Formula; Space group; Case; Method; Remark; Result
PbSiGe2; R3m; (11-20) surface, 8.5 Å film; GGA-PBE; -; "mean nearest-neighbor separation 2.513 Å; slab thickness between the outermost nuclei 7.690 Å; minimum atomic pair distance r_min 2.418 Å"
ZrTiSi₂; Pmc2₁, No. 26; (010)-oriented surface, 5.1-Å-thick slab; LDA; -; work function Φ 3.85 eV
HfTiN; Cmmm; (100) surface, 13.9 Å film; revPBE; -; work function Φ 2.85 eV
BN; Cmc21; O substituting for N, under +1.6% of biaxial strain in the (11-20) plane, 1 in 16; TPSS; -; "M_tot per cell 1 μ_B; largest on-site spin moment 0.398 μ_B"
InAl3N4; P3m1; neutral In vacancy, 32-atom cell; GGA-PBE; doubtful: the moment doesn't fit the electron count, so bands are partly filled on this k-mesh; "M_tot per cell 1.506 μ_B; largest on-site spin moment 0.403 μ_B"
MgSiO₃; P1̄, No. 2; Li-on-Mg substitution (LiMg), 1 of 6 replaced; GGA-PBE; -; "cell parameter a 2.901 Å; b-axis length 5.662 Å; c lattice constant 6.571 Å; mean dopant-site bond length (CN = 6) 2.147 Å; change in average atomic volume 0.307 %"
NaFeO₂; C2/m, No. 12; Hg-on-Na substitution (HgNa), 1 of 8 replaced; GGA-PBEsol; -; calculated occupied-unoccupied gap 0.000 eV
In₂CS; R3m, No. 160; (112̄0)-oriented surface, 11.5-Å-thick slab; PBE0; -; calculated smallest valence-to-conduction band gap at the same k-point 1.522 eV